Task: estimate the derived from HSE06, and from the study of a defect (r2SCAN, against HSE06's band edges) result for interstitial H in Ga2SnO4 [Ama2].
Answer: E_form(H⁺) at the H donor level 1.58 eV

Q: What does derived from HSE06, and from the study of a defect (r2SCAN, against HSE06's band edges) give for the point defect H_i in strontium orthoborate [R-3c]?
A: The E_form(H⁺) at the H donor level is 2.26 eV.

Task: estimate the derived from HSE06, and from the study of a defect (r2SCAN, against HSE06's band edges) result for the point defect H_i in Ga6Ca5O14 [Cmc2_1].
Answer: E_form(H⁺) at the H donor level 1.47 eV

Q: What does derived from HSE06, and from the study of a defect (r2SCAN, against HSE06's band edges) give for interstitial H in RbZn4(BO3)3 [P2/c]?
A: The E_form(H⁺) at the H donor level is 1.78 eV.

Task: estimate the derived from HSE06, and from the study of a defect (r2SCAN, against HSE06's band edges) result for the point defect H_i in ν-dysprosium orthoborate [P-1] (remark: 4f levels left out).
Answer: E_form(H⁺) at the H donor level 1.61 eV

Q: What does derived from HSE06, and from the study of a defect (r2SCAN, against HSE06's band edges) give for interstitial H in γ-TeO2 [P212121]?
A: The E_form(H⁺) at the H donor level is 1.53 eV.